Rb2SiH6 [Fm-3m]
functional: PBEsol
min. optical phonon freq. at Γ (imag. as negative): 89.34 1/cm
average high-frequency dielectric constant: 3.111
long-wavelength refractive index n_∞ averaged over polarisation directions: 1.764
extraordinary minus ordinary refractive index: 0.000

Al3Co2Nb3 [P-62m]
functional: HSE06
remark: doubtful: the run may have ended in a false, metastable or unconverged electronic or spin state
min. optical phonon freq. at Γ (imag. as negative): -638.4 1/cm